crystal & case & theory & remark & result \\
\hline
an adlayer of NH on Co/Si-terminated CoSi2(110) & 1.21 nm² cell & RPBE//rev-vdW-DF2 & not checked against measurements & mean formation energy per adsorbate (0.8 per nm², against NH3(g) and H2(g)) -0.26 eV; mean formation energy per adsorbate (2.5 per nm², against NH3(g) and H2(g)) -0.28 eV; mean formation energy per adsorbate (4.9 per nm², against NH3(g) and H2(g)) -0.25 eV \\
CH$_3$C-covered Al-terminated θ-CuAl$_2$(001) & 1.46 nm² cell & RPBE//rev-vdW-DF2 & not checked against measurements; the surface itself rearranges; lies above a mixture of thinner and denser layers in rev-vdW-DF2 & mean formation energy per adsorbate (4.1 per nm², against CH4(g) and H2(g)) 1.97 eV; mean formation energy per adsorbate (6.2 per nm², against CH4(g) and H2(g)) 2.19 eV \\
OH overlayer on ScSi(010) (mixed Sc/Si termination, c < a < b) & 1.16 nm² cell & RPBE//rev-vdW-DF2 & not checked against measurements; the surface itself rearranges; may be far too high, as forms that rebuild the surface were set aside & mean formation energy per adsorbate (14.6 per nm², against H2O(g) and H2(g)) -0.90 eV; mean formation energy per adsorbate (15.5 per nm², against H2O(g) and H2(g)) -0.81 eV \\
adlayer of atomic H on Ni-terminated δ-Ni$_2$Si(100) (axes b < a < c) & 1.05 nm² cell & r2SCAN+rVV10//rev-vdW-DF2 & not checked against measurements & mean formation energy per adsorbate (1.0 per nm², against H2(g)) -0.34 eV; mean formation energy per adsorbate (3.8 per nm², against H2(g)) -0.39 eV; mean formation energy per adsorbate (7.6 per nm², against H2(g)) -0.33 eV; mean formation energy per adsorbate (11.5 per nm², against H2(g)) -0.30 eV; mean formation energy per adsorbate (13.4 per nm², against H2(g)) -0.26 eV \\
adlayer of Cp on Si-terminated tetragonal MoSi2(112) & 1.65 nm² cell & RPBE//rev-vdW-DF2 & not checked against measurements; the surface itself rearranges; a forced packing, past saturation & mean formation energy per adsorbate (6.1 per nm², against CH4(g) and H2(g)) 7.98 eV \\
SiH/Mo(110) & 1.12 nm² cell & optB88-vdW//rev-vdW-DF2 & the surface itself rearranges & mean formation energy per adsorbate (15.2 per nm², against SiH4(g) and H2(g)) -0.71 eV \\
an adlayer of atomic N on Ni(111) & 0.85 nm² cell & rev-vdW-DF2 & not checked against measurements; at best metastable in rev-vdW-DF2; lies above a mixture of thinner and denser layers in rev-vdW-DF2; may be far too high, as forms that rebuild the surface were set aside & mean formation energy per adsorbate (13.0 per nm², against N2(g)) 0.40 eV \\
Cp/RhAl(110) (Al/Rh-terminated) & 1.77 nm² cell & optB88-vdW//rev-vdW-DF2 & not checked against measurements & mean formation energy per adsorbate (0.6 per nm², against CH4(g) and H2(g)) 4.99 eV; mean formation energy per adsorbate (1.1 per nm², against CH4(g) and H2(g)) 4.99 eV; mean formation energy per adsorbate (1.7 per nm², against CH4(g) and H2(g)) 5.01 eV; mean formation energy per adsorbate (2.3 per nm², against CH4(g) and H2(g)) 5.02 eV; mean formation energy per adsorbate (2.8 per nm², against CH4(g) and H2(g)) 5.15 eV; mean formation energy per adsorbate (3.4 per nm², against CH4(g) and H2(g)) 5.23 eV \\